r2SCAN predicts that trigonal Cr3TiS6 in P-31c, no. 163 has a ΔEf of -1.2 eV per atom.